Computed values

Zr₃Zn₂O (001) surface (P4₁32), 7.2 Å film by DFT-LDA → density of states within about 0.2 eV of the Fermi level 0.825 states/eV per atom